Q: What does r²SCAN+D3(BJ) give for an ultrathin sheet of Br2S2Zr (space group P-1) (2-layer slab)?
A: The ionization energy is 6.34 eV.

Q: What does DFT-PBEsol give for the (001) surface of LaBiO4 (space group C2/c) (8.3 Å film)?
A: The ionization energy is 5.80 eV.

Q: What does DFT (LDA) give for an ultrathin sheet of S6Sn2Te (space group P-31m) (1 monolayer)?
A: The ionization energy is 6.27 eV.

Q: What does DFT-PBEsol give for the (010) surface of Ca2MgWO6 (space group P21/c) (8.3 Å film)?
A: The ionization energy is 5.62 eV.

Q: What does MS1 give for a (001) slab of clinopyroxene FeGe2NaO6 (7.9 Å thin film) (remark: not the ground state)?
A: The ionization energy is 6.34 eV.

Q: What does HSE06+D3 give for an ultrathin sheet of Hf2S4Se2Ti (space group C2/m) (2-layer slab)?
A: The ionization energy is 6.28 eV.

Q: What does HISS give for a (11-20) slab of CdMgSe3Zn (space group P3m1) (8.3 Å thin film)?
A: The ionization energy is 6.78 eV.

Task: estimate the SOGGA result for the point defect I_Br× in a sheet of Bi2BrIO2 (cell size N_atoms = 24) (remark: doubtful).
Answer: ionization energy 6.30 eV

Task: estimate the DFT-HSE06 result for a (100) slab of Ag3Cl4Li (space group I-42m) (14.5 Å thin film).
Answer: ionization energy 8.21 eV

Task: estimate the MS2 result for the point defect Cl_I in a sheet of Au2BrI (1-in-9 replacement) (remark: doubtful).
Answer: ionization energy 4.96 eV

Q: What does WC give for a (010) slab of zinc tungstate (space group P21/c) (9.3 Å thin film)?
A: The ionization energy is 7.41 eV.

Task: estimate the vdW-DF2 result for the point defect Se_Te× in a sheet of Mo2Se3Te (cell size N_atoms = 36) (remark: doubtful).
Answer: ionization energy 5.77 eV

Task: estimate the DFT-r2SCAN result for a (100) slab of AlGa2NP2 (space group I-4m2) (7.3 Å thin film).
Answer: ionization energy 5.35 eV

Q: What does HSE06+D3 give for an ultrathin sheet of indium monosulfide (space group R-3m) (3-layer slab)?
A: The ionization energy is 6.47 eV.

Q: What does DFT-PBEsol give for a slab model of the (100) surface of Br5PRb2 (roughly 12 angstroms thick, using the ordered phase's crystallographic axes, outermost bromine atoms replaced by iodine)?
A: The ionization energy is 5.71 eV.

Task: estimate the rMS-RPBEl result for a (001) slab of O6Rh2W (space group P42/mnm) (9.0 Å thin film).
Answer: ionization energy 3.94 eV